With r2SCAN ΔSCF on r2SCAN+rVV10 geometries, we obtain for a surface O atom (bonded to H and Si, and to Hf of the adsorbate; donating an H bond to Br; 0.3 Å below the adsorbate-free surface's top heavy atom) beside intact adsorbed HfBr4 on hydroxylated α-cristobalite SiO2(101) (single silanols, 4.9 OH/nm²) (coverage 0.61 per nm²) (remark: its lab check passed, but had no case like this) a core-level O 1s binding energy (from the vacuum level of the adsorbate-free surface, calibrated to one measured line) of 539.01 eV, a core-level O 1s binding-energy shift (relative to the substrate's own line) of 1.04 eV, an initial-state part of the O 1s shift (relative to the substrate's own line) of 1.14 eV and a final-state (screening) part of the O 1s shift (relative to the substrate's own line) of -0.10 eV.
With PBEsol ΔSCF on r2SCAN+rVV10 geometries, we obtain for an O atom (bonded to H and C; donating an H bond to O) of intact adsorbed EtCOOH on amorphous Al2O3 bearing 7.2 OH groups per square nanometer (coverage 0.90 per nm²) (remark: one small patch, and a learned potential made the glass; the surface is metastable, as it has a lower form) a core-level O 1s binding energy (from the vacuum level of the adsorbate-free surface, calibrated to one measured line) of 538.98 eV and a core-level O 1s binding-energy shift (relative to the substrate's own line) of 2.94 eV.
Calculations on an O atom (bonded to C, and to Hf of the surface; one of 2 alike) of intact adsorbed tricarbonyl(1,3-cyclohexadiene)ruthenium on (-111)-oriented monoclinic HfO2 after surface hydroxylation (2.3 × 10¹⁴ terminal and 2.3 × 10¹⁴ bridging OH groups/cm²) (coverage 0.76 per nm²) with PBEsol ΔSCF on r2SCAN+rVV10 geometries (remark: its lab check passed, but had no case like this) yield a core-level O 1s binding energy (from the vacuum level of the adsorbate-free surface, calibrated to one measured line) of 538.96 eV and a core-level O 1s binding-energy shift (relative to the substrate's own line) of 3.62 eV.